Calculated properties

r2SCAN meta-GGA run on tetragonal MgMnGe(101) surface (P4/nmm), top layer Mg, then Mn finished: half the trace of the surface stress tensor (tensile positive) = -0.5 N/m
r2SCAN meta-GGA run on 3C-SiC (F-43m), C on Si's site next to O on C's site finished: E_b (positive means attraction) for (C_Si–O_C)[2+] formed from C_Si[0] + O_C[2+] = 1.56 eV, E_b (positive means attraction) for (C_Si–O_C)[+] formed from C_Si[0] + O_C[+] = 2.11 eV
r2SCAN meta-GGA run on hexagonal La2O3, nearest-neighbor Ge_La–H_i pair (remark: the host may rearrange around Ge_La–H_i(-2)) finished: metastable ε(−/2−) − E_v = 2.12 eV
HSE06 hybrid DFT run on Zn2WO4 (C2/c), interstitial Zn (remark: further charges may be stable) finished: ε(2+/0) − E_v = 1.07 eV, E_c − ε(2+/0) = 0.80 eV
r2SCAN meta-GGA run on tetragonal La2HfIn9 (P4/mmm), paired Hf-on-La and La-on-Hf antisites, charge: 0 finished: site-exchange energy for two neighboring atoms = 0.41 eV
r2SCAN with HSE06 band edges run on orthorhombic MgTa2O6 (Pbcn), N_O center, 8d site (0.24, 0.37, 0.42), growth conditions most favorable to the defect finished: formation energy with the Fermi level at midgap = 1.64 eV
r2SCAN+rVV10 run on tetragonal Ba3ZrS5(112) surface (I4/mcm), top layer a half layer of Ba4S2, then 2 S finished: half the trace of the surface stress tensor (tensile positive) = 0.0 N/m
r2SCAN+rVV10 run on C3H6MnN4O4 (Pca21), (010) surface, ending in N over N and N, from the bulk band edges finished: E_vac − E_VBM = 6.28 eV